rev-vdW-DF2 gives HCOOH on acac-precovered Mo(321) (1.8 acac/nm²) (1.67 nm² cell, acac: acetylacetonate) (remark: the layer has a lower arrangement that the search missed) a minimum bond length from adsorbed-species oxygen to surface molybdenum of 2.01 Å, a minimum bond length from adsorbed-species carbon to surface molybdenum of 2.27 Å, a length of the longest O-C bond within the adsorbed species of 1.47 Å, a C–H bond length in the adsorbate of 1.10 Å and an O–H bond length in the adsorbate of 0.99 Å.